Simulation summary

Hf2Si (dihafnium silicide) in I4/mcm, uniaxial strain ε = -1.5% along [100] | HSE06 | density of states within about 0.2 eV of the Fermi level: 0.267 states/eV per atom
Ti2GeAs3 in P-4m2, cell parameters taken from Hf2GeAs3 | r2SCAN+rVV10 | density of states within about 0.2 eV of the Fermi level: 0.404 states/eV per atom
In2CO in R-3m, +1.6% equibiaxial strain in (0001) | vdW-DF2 | density of states within about 0.2 eV of the Fermi level: 0.145 states/eV per atom
MnCu2SO6 in R3 | PBEsol (remark: doubtful) | density of states within about 0.2 eV of the Fermi level: 0.349 states/eV per atom | spin polarisation near the Fermi level: 92.79 % | largest spin moment on one atom: 4.034 μB
In5PSb4 in Cmmm | HSE06 | density of states within about 0.2 eV of the Fermi level: 0.366 states/eV per atom
WPdNi2Ge2 in P4mm, under +2.25% shear between [110] and [001] | PBEsol | density of states within about 0.2 eV of the Fermi level: 0.771 states/eV per atom | energy relative to the unstrained cell: 1.088 meV/atom | shear stress: 1.158 GPa
UPt4Cd in F-43m | WC (remark: not the ground state) | density of states within about 0.2 eV of the Fermi level: 1.543 states/eV per atom | spin polarisation near the Fermi level: 59.51 % | largest spin moment on one atom: 1.623 μB
IrCuAl2 in Cmme | HSE12s+SOC | density of states within about 0.2 eV of the Fermi level: 0.052 states/eV per atom
HfMn2P2 in I4/mmm | r²SCAN | density of states within about 0.2 eV of the Fermi level: 0.643 states/eV per atom
CoNi4 in I4/mmm, on the lattice of RhNi4 | HSE06 | density of states within about 0.2 eV of the Fermi level: 0.423 states/eV per atom | spin polarisation near the Fermi level: -58.02 % | largest spin moment on one atom: 2.179 μB
CoPdGeSi3 in R3m | r2SCAN-L | density of states within about 0.2 eV of the Fermi level: 0.262 states/eV per atom
Pt3AgCu4 in P2/m | TASK | density of states within about 0.2 eV of the Fermi level: 0.351 states/eV per atom